Computed values

monoclinic zirconia (space group P2$_{1}$/c), $\mathrm{Ag_{i}}$ diffusion, path: the lowest for long-range travel, charge +2 | hybrid DFT (HSE06) (remark: a rival form or path lies close; not checked against measurements) | migration volume (positive if pressure raises the barrier): 11.9 Å³